DFT results

| Formula | Space group | System | Theory | Distance between the Hf-O neighbours that the load stretches most (at 10% tensile strain) [Å] | Distance between the Hf-O neighbours that the load stretches most (at 10.4% tensile strain) [Å] | Distance between the Hf-O neighbours that the load stretches most (at 11.2% tensile strain) [Å] | Distance between the Hf-O neighbours that the load stretches most (at 12.5% tensile strain) [Å] |
|---|---|---|---|---|---|---|---|
| HfO₂ | P2₁/c, #14 | baddeleyite-type, a < b < c setting, β = 100°, fully relaxed uniaxial tension in the [101̄] direction | DFT-r2SCAN | 2.313 | 2.336 | 2.390 | 2.550 |